DFT results

Al2Sn2Se5 (C2/m) was studied in r²SCAN+rVV10, where its calculated min. direct gap equals 0.83 eV and its calculated band gap including spin-orbit coupling equals 0.60 eV.
Ca2SnN (P2_1/m) was studied in r²SCAN, where its average QTAIM atomic volume of Ca equals 14.3 Å³, its average QTAIM atomic volume of Sn equals 42.1 Å³ and its average QTAIM atomic volume of N equals 20.8 Å³.
KHoBeF6 (P2_1/m) was studied in HSE06 (remark: 4f levels left out), where its calculated min. direct gap equals 10.00 eV.
Within r²SCAN, TaFeNiRu (Pmmm) is found to have an imaginary part of the interband dielectric function at 0.5 eV of 32, an imaginary part of the interband dielectric function at 0.75 eV of 29, an imaginary part of the interband dielectric function at 1 eV of 29, an imaginary part of the interband dielectric function at 1.25 eV of 33, an imaginary part of the interband dielectric function at 1.5 eV of 31 and an imaginary part of the interband dielectric function at 2 eV of 41.
Within r²SCAN+U, Li2AgPuCl8 (P-1) is found to have an average partial charge on lithium by Bader partitioning of 0.92 e, an average partial charge on silver by Bader partitioning of 0.84 e, an average partial charge on plutonium by Bader partitioning of 2.30 e and an average partial charge on chlorine by Bader partitioning of -0.62 e.
Within r²SCAN, Ti2FeAu (P4/mmm) is found to have a largest local spin moment inside an integration sphere of 2.09 Bohr magnetons.
Rb6Au2O (P2_1/c) was studied in r²SCAN, where its Rb–O nearest-neighbor distance equals 2.71 Å and its Rb–Au nearest-neighbor distance equals 3.45 Å.
Cs2EuBr4 (I4/mmm) was studied in r²SCAN+rVV10, where its net magnetization equals 1.00 μB per atom.
LaIrGeN (P4/nmm) was studied in r²SCAN, where its 400–700 nm absorption cross section per volume of a sphere in water in the small-particle limit equals 9.5 μm²/μm³ and its 700–1350 nm absorption cross section per volume of a sphere in water in the small-particle limit equals 4.2 μm²/μm³.
FeCoGa2 (P4/mmm) was studied in r²SCAN, where its Ga 4p PDOS per atom integrated over occupied states equals 2.4 and its band center ε_4p − EF of occupied Ga states equals -4.53 eV.
Within r²SCAN, ZnWO3F2 (Cmcm) is found to have a calculated min. direct gap of 4.01 eV and a calculated band gap including spin-orbit coupling of 3.87 eV.
Ta2WSi6 (C222) was studied in r²SCAN, where its ωp equals 2.86 eV, its rms band velocity at the Fermi level equals 4.19 ×10⁵ m/s, its product of electrical resistivity ρ and carrier mean free path λ equals 28.7 ×10⁻¹⁶ Ω m², its ωp,min equals 2.22 eV, its highest plasma frequency ωp in any direction equals 3.41 eV and its ρλ along the most favorable axis equals 25.0 ×10⁻¹⁶ Ω m².
Within r²SCAN, Pr2NF3 (C2/m) is found to have a formation enthalpy of -3.49 eV/atom.
Within r²SCAN+U, MgMnInO4 (P4_122) is found to have an O 2p PDOS per atom integrated over occupied states of 5.1 and a centroid of the occupied O 2p PDOS (E_VBM = 0) of -3.51 eV.
Within HSE06, C6H14Cl2CuN6O4 (P2_1/c) is found to have a calculated band gap of 3.51 eV.
AgRh2F12 (P-1) was studied in r²SCAN+rVV10, where its ρλ figure of merit along the worst transport axis equals 764 ×10⁻¹⁶ Ω m² and its spin polarisation of the current equals -100 %.